The point defect Sn_Al in RhCuAl2 (#225) (1-in-16 replacement) was studied in MS-B86bl (remark: doubtful: it includes the strain energy of another functional's geometry), where its ΔE_sub equals 1.5 eV.
Within PBEsol, the point defect Y_La (13-fold site) in La6CoTe2 (#157) (1-in-18 replacement) is found to have a ΔE_sub of 0.3 eV.